Computed values

LDA gives a 5-layer stack of WS2 in AbA BcB CaC AcA CbC stacking (sites labeled bottom to top, uppercase for anions and lowercase for cations) (remark: not checked against measurements) a valence band maximum with respect to the top-surface vacuum level of -5.376 eV and a conduction band edge E$_{c}$ relative to the vacuum level on the upper side of -4.443 eV.
optB86b-vdW predicts that a 4-layer stack of WSe2 in AbA BcB AbA BcB stacking (sites lettered from the bottom, anions in capitals) (remark: not checked against measurements) has a valence band maximum with respect to the top-surface vacuum level of -5.090 eV and a conduction band edge E$_{c}$ relative to the vacuum level on the upper side of -3.963 eV.